Task: estimate the ωB97M-V//ωB97X-D3(BJ) result for gaseous SiF3(OAc) (name: (acetato)trifluorosilane) (remark: not checked against measurements).
Answer: vertical ionization energy 11.35 eV, adiabatic ionization energy 10.70 eV, adiabatic electron affinity 0.34 eV and anion vertical detachment energy 2.32 eV

Task: estimate the a collision-limit estimate on PBE0-D3(BJ) result for the gas-phase reaction SbCl2(NMe2) → SbCl2 + NMe2 (remark: not checked against measurements).
Answer: log10 of an upper bound on the high-pressure rate constant in s⁻¹ (200 °C) -5.5, log10 of an upper bound on the high-pressure rate constant in s⁻¹ (300 °C) -1.3 and log10 of an upper bound on the high-pressure rate constant in s⁻¹ (400 °C) 1.7

Q: What does r²SCAN+rVV10 give for a freestanding ZrO2 membrane with (111) faces and 5 cation layers, derived from the polar oIII polymorph (Pca2_1) (ε_biaxial = -3%, 1 OH⁻(ads) on P+ and 1 H⁺(ads) on P− per cell of area 43 Å², polar axis ∥ [001]) (remark: not checked against measurements)?
A: The mean bond length of OH bound to 2 cations (at the polarization's negative face) is 2.22 Å and the mean Bader charge of OH bound to 2 cations (at the polarization's negative face) is -0.71 e.

Task: estimate the DFT (PBEsol) result for cleavage through a sheet of Ag on Co sites in the (0001) plane of Co (P63/mmc) (4.78 Ag per nm² or 1 per 4 primitive cells of the plane, neutral cell, cut between atomic planes 1.98 Å apart).
Answer: largest atomic magnetic moment (at a rigid opening of 0.25 Å) 1.70 μB, largest atomic magnetic moment (at a rigid opening of 0.45 Å) 1.72 μB, largest atomic magnetic moment (at a rigid opening of 0.54 Å) 1.74 μB, largest atomic magnetic moment (at a rigid opening of 0.65 Å) 1.74 μB, largest atomic magnetic moment (at a rigid opening of 0.9 Å) 1.76 μB and largest atomic magnetic moment (at a rigid opening of 1.4 Å) 1.77 μB

Q: What does r²SCAN-D4/SMD//B3LYP-D4 give for HF2⁻ attack on cluster-modeled low-k organosilicate (Si(OSiH3)2(CH3)-OSiH3) in water with Si-O bond rupture (plus 3 explicit H2O, etchant conc. 1 M, proceeding associatively) (remark: this method missed its lab check; the change with temperature is unreliable)?
A: The log10 of the Eyring rate per bond in s⁻¹ (80 °C, 1 mol/L of etchant) is 2.2.

Q: What does DFT (PBEsol) give for S replacing Ni at a (101) twin boundary in NiSi (MnP-type) (solute coverage 0.99 atoms/nm²) (remark: not checked against measurements; a lower structure may exist)?
A: The segregation energy from the same sort of site in bulk NiSi (negative if bound) (most stable site) is -1.70 eV.

Q: What does r²SCAN + T-matrix and Boltzmann transport give for Fe on C's site in 3C-SiC (F-43m) (neutral, Fe relaxed off the site, like an interstitial beside a vacancy, 1e20 defects/cm³) (remark: this method missed its lab check; may not be converged in the phonon mesh)?
A: The lattice thermal conductivity at 300 K (free paths limited by boundaries to 20 nm) is 26.5 W/(m K), the lattice thermal conductivity at 300 K (free paths limited by boundaries to 100 nm) is 51.5 W/(m K) and the lattice thermal conductivity at 300 K (free paths limited by boundaries to 1000 nm) is 79.1 W/(m K).

Task: estimate the DFT-LDA result for 3R-stacked bilayer WSe2 (AbA BcB) (notation starts at the bottom, capitals mark anions, charge added by symmetric dual gating, carriers thermalized at 300 K, structure kept fixed) (remark: not checked against measurements).
Answer: share of the carriers on layer 1 from the bottom with 3×10¹³ holes per cm² 0.46, share of the carriers on layer 2 from the bottom with 3×10¹³ holes per cm² 0.54, share of the carriers on layer 1 from the bottom with 1×10¹³ holes per cm² 0.46, share of the carriers on layer 2 from the bottom with 1×10¹³ holes per cm² 0.54, share of the carriers on layer 1 from the bottom with 0.3×10¹³ holes per cm² 0.46 and share of the carriers on layer 2 from the bottom with 0.3×10¹³ holes per cm² 0.54

Task: estimate the r²SCAN+rVV10 result for a Cl atom (in C2H6ClSi; bonded to Si) of reacted SiMe2Cl2 (split into C2H6ClSi (on O) and Cl (with no bond to the surface)) on non-crystalline Al2O3 carrying 7.2 OH per nm² of surface (areal coverage of 0.90 per square nanometer) (remark: one small patch, and a learned potential made the glass; the surface is metastable, as it has a lower form; other products may be lower).
Answer: bond length Cl-Si 2.06 Å and height above the adsorbate-free surface's top heavy atom 2.4 Å

Task: estimate the RPBE at r²SCAN's lattice result for a defect pair of a S dopant on an O site and a H interstitial defect in zincite (zinc monoxide) (q = +1, point group Cs) (remark: further local modes may be missing).
Answer: bond length H-O (at the defect) 0.985 Å

Task: estimate the HSE06 on r²SCAN geometries result for an O atom (bonded to 3 In; 3.32 Å from the defect) at an O vacancy holding two H (charge 0; as two H on metals; the missing O was bonded to 3 In and 1 Zn; nearest metals In at 2.0 Å, In at 2.5 Å, Zn at 2.5 Å, In at 2.7 Å and In at 2.8 Å) in amorphous oxide with a metal composition of In:Ga:Zn = 5:1:3 (remark: such values missed their lab check; a learned potential made the glass; includes a lasting rearrangement of the glass).
Answer: quadrupole coupling C_Q of ¹⁷O 6.33 MHz

Q: What does r²SCAN+rVV10 give for a top Hf atom (originally bonded to 5 O) carrying 2 Me2amd (the surface has 2 H on its O atoms; Me2amd = N,N'-dimethylacetamidinate) on clean surface of amorphous HfO2 (surface unit cell of 1.19 nm²) (remark: a state may be metastable; one patch of a glass that a learned potential made)?
A: The Bader charge of the Hf atom is 2.63 e, the total Bader charge of the ligands is -1.31 e, the outward displacement of the Hf atom is 0.30 Å, the length of the Hf atom's shortest bond to the surface is 1.99 Å and the number of the Hf atom's remaining bonds to the surface is 4.

Task: estimate the HSE06-D3//r²SCAN+rVV10 result for CH4 adsorbed on bare bixbyite-structured In2O3(111) (non-dissociative adsorption, θ = 0.56 nm⁻²).
Answer: adsorption energy (negative if bound) -0.31 eV

Q: What does r²SCAN+rVV10 give for Gd/Ta co-doped tetragonal ZrO2 (P42/nmc) with 12.5% Gd and 12.5% Ta on the cation sites (zero stress, one Zr24Gd4Ta4O64 special quasirandom structure (SQS)) (remark: this method missed its lab check)?
A: The mean static permittivity (at fixed strain) is 36.4, the lowest principal static permittivity (at fixed strain) is 24.1, the middle principal static permittivity (at fixed strain) is 42.2 and the highest principal static permittivity (at fixed strain) is 43.0.

Q: What does r²SCAN with semicore states give for a Ga atom (bonded to 4 O at 1.80 to 1.89 Å) in amorphous form of Ga2O3 (undefected host, quenched structure no. 4) (remark: such values missed their lab check; a learned potential made the glass)?
A: The quadrupole coupling C_Q of ⁷¹Ga is -12.2 MHz.

Task: estimate the r²SCAN + transition-state theory result for interstitial hydrogen in amorphous InGaZnO4 (168-atom supercell, sample 5) (remark: a learned potential made the glass; not checked against measurements).
Answer: ratio of the proton's diffusivity to the deuteron's (at 100 °C) 1.6, ratio of the proton's diffusivity to the deuteron's (at 200 °C) 1.4, ratio of the proton's diffusivity to the deuteron's (at 300 °C) 1.3 and ratio of the proton's diffusivity to the deuteron's (at 400 °C) 1.3

Task: estimate the DFT (r2SCAN) result for a defect pair of a Zr dopant on a Si site and a H interstitial defect in α-quartz silicon(IV) oxide (defect charge +1, C1 point symmetry).
Answer: bond length H-O (at the defect) 0.991 Å, distance H···O (to the nearest acceptor that the defect's H faces) 1.939 Å and net spin moment 0 μB

Task: estimate the DFT (r2SCAN) result for a defect pair of a Na dopant on a Mg site and an O monovacancy in B1 magnesium monoxide (lowest formation energy configuration for each q) (remark: the supercell may bias an open shell's anisotropy; not checked against measurements).
Answer: slope of the formation energy with tensile biaxial strain in the (001) plane (charge 0, minimum over orientations) -125 meV/%, slope of the formation energy with tensile biaxial strain in the (001) plane (charge 0, maximum over orientations) -67 meV/%, slope of the formation energy with tensile strain under uniaxial stress along [110] (charge 0, minimum over orientations) -60 meV/% and slope of the formation energy with tensile strain under uniaxial stress along [110] (charge 0, maximum over orientations) -32 meV/%

Task: estimate the DFT (PBEsol) result for polar o-Hf0.5Zr0.5O2 with 6.25% of the cations replaced by Y and 1.56% of the O sites left vacant as compensation ((001) film, 0% biaxial strain, one Hf15Zr15Y2O63 SQS) (remark: not checked against measurements).
Answer: lattice constant a 5.253 Å, lattice constant b 5.050 Å and lattice constant c 5.084 Å

Q: What does ωB97X-D3(BJ) give for gaseous Zr(CH2Ph)Cl3 (name: (benzyl)trichlorozirconium)?
A: The Hirshfeld charge on the Zr atom is 0.57 e, the Hirshfeld charge on the benzyl ligand is 0.04 e, the least positive Hirshfeld charge on one Cl atom is -0.24 e and the most positive Hirshfeld charge on one Cl atom is -0.19 e.

Q: What does r²SCAN+rVV10 give for sphalerite-structure AlN:Sc (29.2 at.% of cations) (zero stress, one Al34Sc14N48 special quasirandom structure (SQS))?
A: The volume per cation site is 22.94 Å³.

Task: estimate the HSE06 on r²SCAN geometries result for crystalline SiGe (F-43m) containing 6.25 In_Si impurities per hundred Si sites (1.5×10²¹ cm⁻³) (ordered alloy supercell, periodic charge-neutral doping, pristine r2SCAN lattice constants, SOC not included) (remark: not checked against measurements).
Answer: shift of the valence band edge on doping (aligned at the host's cores) 0.275 eV, spectral weight kept by the valence band edge 87 %, share of the valence band edge on In 7.5 %, shift of the conduction band edge on doping (aligned at the host's cores) 0.082 eV, spectral weight kept by the conduction band edge 97 % and share of the conduction band edge on In 2.9 %

Q: What does r²SCAN+rVV10 give for wurtzite AlN with Mg on 12.5% of the cation sites and Hf on 12.5% of the cation sites (stress-free, one quasi-random Al36Mg6Hf6N48 cell)?
A: The volume per cation site is 22.28 Å³, the c/a ratio is 1.558 and the mean internal parameter u is 0.3898.

Task: estimate the DD-r²SCAN result for interstitial H in Si2N2O (Cmc21) (in its lowest form at each charge) (remark: not checked against measurements).
Answer: transition level above valence band (+1/-1) 4.72 eV, pressure coefficient of the transition level's height above the valence band (+1/-1) 28 meV/GPa and pressure coefficient of the transition level's depth below the conduction band (+1/-1) 36 meV/GPa

Q: What does DFT (PBEsol) give for the (7 5 -1) face of Cu (copper) (Fm-3m) (unreconstructed (110) vicinal) (remark: not checked against measurements)?
A: The surface energy is 2.0 J/m2.

Q: What does B3LYP-D4/C-PCM give for the second transition state in the aqueous oxidation of the Ge-Si bond of GeH(SiH3)(OH)-SiH3 (a cluster model of SiGe) by H2O2 (3 further explicit waters, etchant at 1 mol/L, multistep oxidation; at this point: Ge-Si breaks)?
A: The Ge-Si distance (bond to the leaving group) is 2.627 Å and the magnitude of the imaginary frequency is 155 cm-1.

Q: What does ωB97M-V/C-PCM//B3LYP-D4 give for the aqueous cleavage of the Si-Si bond of SiH3-SiH3 (a cluster model of silicon) by water (helped by HF) (extra explicit H2O: 3, etchant: 1 mol/L, pathway: direct, no adduct) (remark: this method missed its lab check; the change with temperature is unreliable)?
A: The log10 of the Eyring rate per bond in s⁻¹ (80 °C, 1 mol/L of etchant) is -10.3.

Task: estimate the RPBE on r²SCAN geometries result for Ni diffusion via vacancies in NiAl (nickel monoaluminide) (Pm-3m) (self-diffusion, element-rich limits from the pure elements or the onset of spontaneous vacancy formation, other compounds neglected) (remark: the same calculation in r2SCAN missed its lab check; an upper bound; diffusion in real samples may be far faster).
Answer: activation energy of diffusion with equilibrium vacancies (Ni-rich) 3.47 eV and activation energy of diffusion with equilibrium vacancies (Al-rich) 2.43 eV

Task: estimate the r²SCAN+rVV10 result for the reaction O-[C6H11]* + MoO2Cl2 → O-MoOCl2(O[C6H11])* at a full inhibitor layer of 3-hexyne (bound by hexyne + H* → C6H11*; 2.7 per nm²) on non-crystalline TiO2 with 4.1 surface OH groups per square nanometer (1.46 nm² surface unit cell) (remark: an unconfirmed saddle; one patch of a glass that a learned potential made).
Answer: reacting C-O distance at the transition state (shorter of two) 1.33 Å, reacting C-O distance at the transition state (longer of two) 1.72 Å and reacting Mo-O distance at the transition state 2.08 Å

Q: What does LAK ΔSCF on r²SCAN geometries give for the mean line of the regular Al atoms 3 to 5.5 Å from the metal in the amorphous Al2O3 in a stack of Pt(111)/a-Al2O3/Pt(111) (remark: one small model of the interface; the oxide's binding energies are probably too high)?
A: The core-level Al 2p binding energy (from the Fermi level, calibrated to one measured line) is 74.02 eV.

Q: What does transition-state theory on rev-vdW-DF2//r²SCAN+rVV10 (no better than guessing on published processes) give for the initial uptake of Mo(CO)6 after the inhibitor trichloro(propyl)silane (100 Pa; a layer with a one-molecule gap in each cell wherever it stays) on bare W(110) versus amorphous Si3N4 with 4.3 NH2 and 4.3 NH per nm² (precursor at 10 Pa) (remark: this method missed its lab check on sticking probabilities; first steps on ideal surfaces, not a film's selectivity; one patch of a glass that a learned potential made; the slab has a lower form; this approach missed its lab check on selectivity; uptake on Si3N4 may be too low; uptake on W(110) is rough)?
A: The log10 of the uptake rate on W(110) over that on Si3N4 (150 °C) is 24.1 and the log10 of the uptake rate on W(110) over that on Si3N4 (250 °C) is 20.4.

Q: What does CCSD(T)//ωB97X-D3(BJ) give for the gas-phase dissociative ionization e⁻ + SiF2(OEt) → SiF2⁺ + OEt + 2 e⁻ (remark: not checked against measurements; a structure keeps a stray imaginary mode)?
A: The thermochemical threshold energy at 0 K is 13.65 eV.